{"compound": "(2×1)-reconstructed Si0.5Ge0.5(100) with each dimer atom capped by one H", "system": "reaction Si-H* + MoCl5 → Si-Cl* + MoHCl4, A = 1.22 nm² per cell", "method": "r²SCAN+rVV10", "remark": "one random arrangement of the alloy; the saddle may be that of another motion", "Si-Cl distance at the transition state (a bond that the reaction forms) [Å]": 2.33, "Mo-H distance at the transition state (a bond that the reaction forms) [Å]": 1.94, "Si-H distance at the transition state (a bond that the reaction breaks) [Å]": 1.58, "lower bound on the transition state's imaginary frequency [cm-1]": 28}